Crystal  System  Method  Remark  Computed mean energy of the third-lowest impurity band in the gap (above the valence band edge) [eV]  Computed bottom of the third-lowest impurity band in the gap (above the valence band edge) [eV]  Computed top of the third-lowest impurity band in the gap (above the valence band edge) [eV]  Filling of the third-lowest impurity band in the gap [%]  Share on Bi of the third-lowest impurity band in the gap [%]  Share on Bi's neighbors of the third-lowest impurity band in the gap [%]
GaN:Bi (P63mc, [Bi] = 1.2×10²¹ cm⁻³, 2.78% of N sites)  periodic dopants in charge state q = 0, undoped lattice parameters from r2SCAN, w/o SOC  HSE06 on r2SCAN geometries  not checked against measurements  1.56  1.42  1.72  100  35  19